DFT results

formula & case & functional & remark & gain of s electrons in the atom's sphere (relative to the same atom without the defect) \\
\hline
non-crystalline In-Zn oxide of metal composition In:Zn = 1:2 & In atom (with a share of the trapped electrons; neighbours O at 2.09, 2.09, 2.10 and 2.20 Å; nearest metal In at 2.79 Å; 5.31 Å from the defect) at interstitial H (charge -1; as a hydroxyl; nearest metals Zn at 2.3 Å, Zn at 2.4 Å, In at 2.8 Å, Zn at 3.0 Å and In at 3.0 Å) & DFT (r2SCAN) & a learned potential made the glass; it may ionize in a larger cell; metals trap two of the electrons, and in HSE06 such forms are almost never as stable as charge +1 & 0.05 \\
non-crystalline Ga-Zn oxide of metal composition Ga:Zn = 5:1 & Ga atom (with a share of the trapped electrons; neighbours O at 1.85, 1.94, 2.01 and 2.19 Å; nearest metal Ga at 2.49 Å; 1.51 Å from the defect) at an O vacancy (charge 0; the missing O was bonded to 3 Ga; nearest metals Ga at 1.5 Å, Ga at 1.5 Å, Ga at 2.0 Å, Ga at 3.2 Å and Zn at 3.3 Å) & DFT (r2SCAN) & a learned potential made the glass & 0.06 \\
amorphous In-Zn oxide (In:Zn = 2:1) & In atom (with a share of the trapped electrons; neighbours O at 2.13, 2.13, 2.15 and 2.53 Å; nearest metal In at 2.84 Å; 2.26 Å from the defect) at an O vacancy holding one H (charge -1; as H on metal; the missing O was bonded to 4 In; nearest metals In at 2.0 Å, In at 2.2 Å, In at 2.3 Å, In at 2.6 Å and Zn at 3.5 Å) & DFT (r2SCAN) & a learned potential made the glass; it may ionize in a larger cell; metals trap two of the electrons, and in HSE06 such forms are almost never as stable as charge +1 & 0.11 \\
amorphous indium gallium zinc oxide with an atomic ratio of In:Ga:Zn = 4:1:1 & In atom (with a share of the trapped electrons; neighbours O at 2.12, 2.19, 2.24 and 2.30 Å; nearest metal Zn at 2.99 Å; 5.56 Å from the defect) at interstitial H (charge -1; as a hydroxyl; nearest metals In at 2.4 Å, Ga at 2.5 Å, In at 2.5 Å, In at 2.6 Å and Zn at 2.7 Å) & DFT (r2SCAN) & a learned potential made the glass; it may ionize in a larger cell; metals trap two of the electrons, and in HSE06 such forms are almost never as stable as charge +1; includes a lasting rearrangement of the glass & 0.14 \\